Computed values

We ran r2SCAN meta-GGA on cubic TiFe2Si [Fm-3m] and found that its maximum directional lattice thermal conductivity at 300 K from the Boltzmann transport equation with r2SCAN is 78.45 W/m·K. We ran r2SCAN meta-GGA on monoclinic HgCu2GeTeS3 [Cm] (temperature: 300) and found that its maximum directional lattice thermal conductivity at 300 K from the Boltzmann transport equation with r2SCAN is 1.35 W/m·K, its isotopically pure average lattice thermal conductivity at 300 K (r2SCAN, BTE) is 1.22 W/m·K, its four-phonon scattering fraction for heat-carrying modes at 300 K from the Boltzmann transport equation with r2SCAN is 29.4 %, its phonon MFP at 50% of cumulative κ_L at 300 K from the Boltzmann transport equation with r2SCAN is 43.0 nm, its κ_L along a at 300 K (BTE, r2SCAN) is 1.33 W/m·K and its κ_ph(300 K) parallel to b from the Peierls–Boltzmann equation at the r²SCAN level is 1.35 W/m·K. We ran r2SCAN meta-GGA on rhombohedral ScY3S6 [R3] and found that its maximum directional lattice thermal conductivity at 300 K from the Boltzmann transport equation with r2SCAN is 4.95 W/m·K. When monoclinic Sn3BaS4 [Pm] is calculated with r2SCAN+rVV10, the maximum directional lattice thermal conductivity at 300 K from the Boltzmann transport equation with r2SCAN is 1.57 W/m·K. We ran r2SCAN+rVV10 on tetragonal ZnLiKS2 [I-4m2] and found that its maximum directional lattice thermal conductivity at 300 K from the Boltzmann transport equation with r2SCAN is 4.31 W/m·K and its fraction of lattice thermal conductivity κ_L retained in 50 nm grains at 300 K in r2SCAN with van der Waals interactions is 64.7 %. We ran r2SCAN+rVV10 on rhombohedral Sn4CaTe5 [R-3m] (temperature: 300) and found that its maximum directional lattice thermal conductivity at 300 K from the Boltzmann transport equation with r2SCAN is 1.14 W/m·K, its isotopically pure average lattice thermal conductivity at 300 K (r2SCAN, BTE) is 1.09 W/m·K, its four-phonon scattering fraction for heat-carrying modes at 300 K from the Boltzmann transport equation with r2SCAN is 23.8 %, its phonon MFP at 50% of cumulative κ_L at 300 K from the Boltzmann transport equation with r2SCAN is 3.7 nm, its κ_L along a at 300 K (BTE, r2SCAN) is 1.14 W/m·K and its κ_ph(300 K) parallel to b from the Peierls–Boltzmann equation at the r²SCAN level is 1.14 W/m·K. When tetragonal magnesium indium sulfide (MgIn2S4) [P4122] (temperature: 300, grain: 50) is calculated with r2SCAN+rVV10, the maximum directional lattice thermal conductivity at 300 K from the Boltzmann transport equation with r2SCAN is 6.19 W/m·K, the isotopically pure average lattice thermal conductivity at 300 K (r2SCAN, BTE) is 5.66 W/m·K, the four-phonon scattering fraction for heat-carrying modes at 300 K from the Boltzmann transport equation with r2SCAN is 6.2 %, the phonon MFP at 50% of cumulative κ_L at 300 K from the Boltzmann transport equation with r2SCAN is 209.2 nm, the κ_L along a at 300 K (BTE, r2SCAN) is 5.38 W/m·K and the κ_ph(300 K) parallel to b from the Peierls–Boltzmann equation at the r²SCAN level is 5.38 W/m·K. We ran r2SCAN+rVV10 on β-NaFeO2-type magnesium silicon nitride and found that its maximum directional lattice thermal conductivity at 300 K from the Boltzmann transport equation with r2SCAN is 62.61 W/m·K.